Computed values

Within r2SCAN on r2SCAN+rVV10 geometries, the reaction Si-H + HCl → Si-Cl + H2 of one molecule with one Si-H bond in a-SiCN:H (21 at.% H, Si46N32C26H28) (one bond (1.5 Å) selected as representative, nearest neighbors of the attacked Si: H 1.50 Å, C 1.82 Å, C 1.84 Å, C 1.88 Å, leaving H bonded to 1 Si) (remark: barely checked against measurements; the glass is a bond-switching model; other bonds change too; this glass's gap and easiest reactions may be those of defects; probably about 0.2 eV too low, to judge by coupled cluster on molecules) is found to have a TS energy (relative to the isolated molecule and bare glass) of 1.62 eV and an E_a (from the molecule's lowest state next to the bond) of 0.56 eV.

The reaction Ti-O + CH3OH → Ti-OCH3 + H-O of one molecule with one Ti-O bond in a-TiO2 (for one representative 1.96 Å Ti–O bond, attacked Ti coordinated by 6 O, leaving O by 3 Ti, at 99° and 102° to the breaking bond) was studied in rev-vdW-DF2 on r2SCAN+rVV10 geometries (remark: barely checked against measurements; a learned potential made the glass; other bonds change too; probably about 0.2 eV too low, to judge by coupled cluster on molecules; the search is unsure in glasses with a metal; the attacked bond doesn't fully break), where its TS energy (relative to the isolated molecule and bare glass) equals 3.93 eV.

Within PBE0-D3(BJ) on r2SCAN+rVV10 geometries, the reaction Ge-Ge + H2S → Ge-SH + H-Ge of one molecule with one Ge-Ge bond in a-GeSe (attack on Ge bonded to 2 Se and 1 Ge at one representative 2.72 Å bond, displacing Ge bonded to 2 Se and 2 Ge at 114°, 115° and 127° to the breaking bond) (remark: barely checked against measurements; a learned potential made the glass; probably about 0.2 eV too low, to judge by coupled cluster on molecules; includes a lasting rearrangement of the glass) is found to have a TS energy (relative to the isolated molecule and bare glass) of 1.29 eV.

Within r2SCAN+rVV10, the reaction Se-Se + HF → Se-F + H-Se of one molecule with one Se-Se bond in a-As2Se3 (representative 2.37 Å Se–Se bond, attacked Se with 1 Se + 1 As neighbours, leaving Se with 1 Se + 1 As at 90° to the bond) (remark: barely checked against measurements; a learned potential made the glass; other bonds change too; probably about 0.2 eV too low, to judge by coupled cluster on molecules) is found to have a TS energy (relative to the isolated molecule and bare glass) of 1.64 eV and an E_a (from the molecule's lowest state next to the bond) of 1.96 eV.